{"compound": "NbVO5", "space_group": "P21/c", "method": "r²SCAN shifted to the HSE06 gap", "589 nm refractive index for polarization 4° off the c-axis": 2.22, "RI at 589 nm (almost normal to the bc plane)": 2.23, "refractive index for 589 nm light polarised parallel to the b-axis": 2.23}
{"compound": "tetragonal TiMnRuGe", "space_group": "I-4m2", "method": "DFT (r2SCAN)", "DOS at EF [per eV per atom]": 0.29}
{"compound": "Cs2AcPu2O7", "space_group": "P1", "method": "hybrid DFT (HSE06)", "calculated bandgap energy [eV]": 2.31}
{"compound": "tetragonal ordered Cs0.5Na0.5MgSb", "space_group": "P4mm", "method": "r²SCAN with spin–orbit coupling", "valence-band spin splitting Δv [meV]": 0.00, "CB spin splitting [meV]": 0.00, "linear spin-splitting coefficient of the conduction band [eV Å]": 0.11}